DFT results

Within DFT (r2SCAN), monoclinic SrNb2O6 is found to have a one-dimensional rms displacement of Sr atoms at 0 K of 0.040 angstrom, a one-dimensional rms displacement of Nb atoms at 0 K of 0.032 angstrom and a one-dimensional rms displacement of O atoms at 0 K of 0.056 angstrom. Y2SeS2 (Immm) was studied in r²SCAN+rVV10, where its one-dimensional rms displacement of Y atoms at 0 K equals 0.040 angstrom, its one-dimensional rms displacement of Se atoms at 0 K equals 0.050 angstrom and its one-dimensional rms displacement of S atoms at 0 K equals 0.051 angstrom. KYGeS4 (P2_1) was studied in r²SCAN+rVV10, where its one-dimensional rms displacement of K atoms at 0 K equals 0.070 angstrom, its one-dimensional rms displacement of Y atoms at 0 K equals 0.042 angstrom, its one-dimensional rms displacement of Ge atoms at 0 K equals 0.042 angstrom and its one-dimensional rms displacement of S atoms at 0 K equals 0.056 angstrom. CdI2-type GeI2 (P-3m1) was studied in r²SCAN+rVV10, where its one-dimensional rms displacement of Ge atoms at 0 K equals 0.057 angstrom and its one-dimensional rms displacement of I atoms at 0 K equals 0.046 angstrom. Within DFT (r2SCAN), marcasite-type OsTe2 is found to have a one-dimensional rms displacement of Os atoms at 0 K of 0.026 angstrom and a one-dimensional rms displacement of Te atoms at 0 K of 0.030 angstrom. BaPdO2 (Cmcm) was studied in DFT (r2SCAN), where its one-dimensional rms displacement of Ba atoms at 0 K equals 0.037 angstrom, its one-dimensional rms displacement of Pd atoms at 0 K equals 0.035 angstrom and its one-dimensional rms displacement of O atoms at 0 K equals 0.060 angstrom. pyrochlore Y2Hf2O7 was studied in DFT (r2SCAN), where its one-dimensional rms displacement of Y atoms at 0 K equals 0.042 angstrom, its one-dimensional rms displacement of Hf atoms at 0 K equals 0.028 angstrom and its one-dimensional rms displacement of O atoms at 0 K equals 0.057 angstrom. ordered InSb0.5As0.5 (I-42d) was studied in r²SCAN+rVV10, where its one-dimensional rms displacement of In atoms at 0 K equals 0.043 angstrom, its one-dimensional rms displacement of Sb atoms at 0 K equals 0.040 angstrom and its one-dimensional rms displacement of As atoms at 0 K equals 0.043 angstrom.